{"formula": "RuH3", "sg": "Pm-3m", "xc": "r2SCAN", "electronic DOS in a window of about ±0.2 eV centered on the Fermi energy [states/eV per atom]": 0.338, "average electron speed at the Fermi level [10⁵ m/s]": 5.960, "Hill-averaged shear modulus G_H [GPa]": 110.4, "aggregate Young's modulus Y (VRH) [GPa]": 287.6, "elastic stiffness coefficient c11 [GPa]": 520.2, "elastic stiffness coefficient c12 [GPa]": 104.5}
{"formula": "orthorhombic TiMnCoPt", "sg": "Pmmm, No. 47", "xc": "r2SCAN", "remark": "doubtful: it relaxed to a cell whose proportions differ from the given one's by over 8%", "electronic DOS in a window of about ±0.2 eV centered on the Fermi energy [states/eV per atom]": 0.527, "average electron speed at the Fermi level [10⁵ m/s]": 3.726, "DOS spin polarization near E_F [%]": -59.47, "Hill-averaged shear modulus G_H [GPa]": 66.26, "aggregate Young's modulus Y (VRH) [GPa]": 174.8, "largest atomic spin magnetic moment [μ_B]": 3.611}
{"formula": "monoclinic TiNb4N5", "sg": "C2/m, No. 12", "case": "under 12 GPa pressure", "xc": "SCAN", "electronic DOS in a window of about ±0.2 eV centered on the Fermi energy [states/eV per atom]": 0.399}
{"formula": "FePtNi2", "sg": "P4/mmm", "xc": "PBEsol+SOC", "electronic DOS in a window of about ±0.2 eV centered on the Fermi energy [states/eV per atom]": 0.914, "largest atomic spin magnetic moment [μ_B]": 2.954, "max. abs. orbital moment on a single atom [μ_B]": 0.075}
{"formula": "tetragonal Sc2TiNbGe2", "sg": "P-4m2, No. 115", "case": "-3% equibiaxial strain in (001)", "xc": "PBEsol", "electronic DOS in a window of about ±0.2 eV centered on the Fermi energy [states/eV per atom]": 0.976, "E_strained − E_unstrained [meV per atom]": 24.32, "avg. in-plane stress (+ = tension) [GPa]": -7.333}
{"formula": "ScPt2Ga", "sg": "Cmcm", "xc": "LDA", "electronic DOS in a window of about ±0.2 eV centered on the Fermi energy [states/eV per atom]": 0.453}
{"formula": "cubic VMn2", "sg": "Fd-3m, No. 227", "xc": "WC", "electronic DOS in a window of about ±0.2 eV centered on the Fermi energy [states/eV per atom]": 1.765}
{"formula": "tetragonal Zr5Mo2", "sg": "I4/mmm, No. 139", "xc": "r2SCAN+rVV10", "electronic DOS in a window of about ±0.2 eV centered on the Fermi energy [states/eV per atom]": 1.101}